Computed values

Compound & Symmetry & System & Functional & Result \\
\hline
LaNi₇In₆ & Ibam & - & PBE & maximum site-projected spin moment 0.000 Bohr magnetons \\
CdCrNiO₄ & Cmcm & - & PBE+U & enthalpy of formation -1.5 eV per atom \\
Zr₂NCl & P-6m2 & - & PBE & mean density of states in a window of roughly ±0.2 eV centred on E_F 0.370 states/eV per atom; ⟨v_F⟩ 3.965 10⁵ m/s \\
TiWO4 & I-4m2 & - & vdW-DF-C09 & theoretical band gap 0.0 eV \\
Li4Cr3Ni3O12 & F222 & - & PBE+U & unit cell dimension a 5.637 Å; unit cell dimension b 8.825 Å; unit-cell parameter c 16.73 Å \\
Ba3Al2ZrO8 & Cm & - & PBEsol & volume 13 Å3/atom \\
ordered Sn₀.₀₆₂₅Si₀.₄₃₇₅Ge₀.₅ & Cm & - & GFN1-xTB (tight binding) & volume 24 Å3/atom \\
MgSnO3 & R3m & +2% biaxial strain in the (0001) plane, other dimensions held & rev-vdW-DF2 & nearest-neighbor distance averaged over all atoms 2.060 Å; minimum first-shell distance around O 1.924 Å; d_max from O to its first coordination shell 2.157 Å \\
ordered In₀.₅Ga₀.₂₅Al₀.₂₅O & P-3m1 & - & PBEsol & volume 12 Å3/atom \\
MgZr3 & Pm-3m & - & EAM (force field) & volume 23 Å3/atom \\
PbSi₅Ge₆ & P3m1 & - & PBEsol & theoretical band gap 0.0 eV \\
PtAg₄ & Immm & - & PBEsol & mean density of states in a window of roughly ±0.2 eV centred on E_F 0.330 states/eV per atom \\